Computed values

amorphous In-Ga-Zn oxide (In:Ga:Zn = 2:3:1), O atom (neighbours Ga at 1.85 Å (which has 4 O), Zn at 2.02 Å (4 O), Ga at 2.15 Å (6 O), In at 2.17 Å (5 O); 3.77 Å from the defect) at an O vacancy (charge +2; the missing O was bonded to 1 In, 2 Ga and 1 Zn; nearest metals In at 2.0 Å, Ga at 2.0 Å, Zn at 2.2 Å, Ga at 2.4 Å and Ga at 3.4 Å), 1 eV broadening, energy scale calibrated to ZnO's measured peak / r2SCAN with half a core hole (remark: not checked against measurements; a learned potential made the glass; includes a lasting rearrangement of the glass) / O K-edge σ_abs at peak 1 of 3 1.27 Mb / O K-edge XAS peak cross-section (peak 2 of 3) 0.87 Mb / absolute height of the 3rd of 3 oxygen K-edge absorption peaks 0.62 Mb
gas-phase Ir(EtCp)(CO)_2 + NH2 ⟶ Ir(cyclo[C(CHCH3)CHCHCHCH])(CO)2 + NH3 / r2SCAN-D4//ωB97X-D3(BJ) (remark: the same calculation in ωB97M-V missed its lab check on activation energies) / enthalpy of activation at 298 K (doublet pathway, from separated reactants) -6.0 kJ mol⁻¹
4H-SiC (space group P6_3mc), Ir replacing Si, 4H polytype, charge 0, spin 1/2, on the hexagonal site of Si, about Cs symmetry, nucleus: Si with 4 C at 1.88 to 1.90 Å, 3.1 Å from the atom with the most spin, mean of 2 alike / r2SCAN on HSE06 geometries / ∫(ρ↑ − ρ↓) dV over the atom's Voronoi cell 0.007 electrons
stibnite Sb2S3 (space group Pnma), interstitial Co / r2SCAN+rVV10 (remark: a lower state may be missing) / unpaired electron count at charge +2 3 / unpaired electron count at charge +1 2 / unpaired electron count at charge -3 0.0 / unpaired electron count at charge -5 0.0 / μ_Co in the PAW sphere at defect charge state q = +2 2.32 μB / μ_Co in the PAW sphere at defect charge state q = +1 1.73 μB
the gas-phase protolysis NbCp(CO)4 + N2H4 → Nb(NH2NH)(CO)4 + CpH / transition-state theory with Eckart tunneling on ωB97M-V//ωB97X-D3(BJ) (remark: this method missed its lab check on rates) / high-pressure-limit log₁₀(reaction efficiency per collision) at 100 °C -26.2 / high-pressure-limit log₁₀(reaction efficiency per collision) at 200 °C -21.9 / high-pressure-limit log₁₀(reaction efficiency per collision) at 300 °C -19.1 / high-pressure-limit log₁₀(reaction efficiency per collision) at 400 °C -17.1
bare Si(100), with buckled dimers (p(2×2)), N atom (in C4H10N; bonded to 2 C, and to Si of the surface) of reacted Ta(NtBu)(NEt2)3 (split into C12H29N3Ta (on Si) and C4H10N (on Si)), coverage 0.42 per nm² / HSE06 ΔSCF on r2SCAN+rVV10 geometries (remark: its lab check passed, but had no case like this; other products may be lower) / N 1s core ionization energy (relative to the vacuum level of the surface with no adsorbate, calibrated using one experimental peak) 402.68 eV
β-Si3N4(10-10) with 4.5 NH2 and 4.5 NH per nm², after replacing 3.0 NH2 per nm² by F, 1.32 nm² cell / HSE06//r2SCAN+rVV10 / HOMO level of the slab's upper half relative to vacuum -6.24 eV / lowest unoccupied state in the upper half of the slab, referenced to the vacuum level -0.93 eV
InP, Nb replacing In, overall spin moment 0 μB when the defect charge is +2, 1 μB when it is +1 / DD-r2SCAN (remark: from an extrapolated curve; such barriers missed their lab check, and real ones can be far lower) / classical e⁻ capture barrier (CCD curve crossing, q_initial = +2) 1.62 eV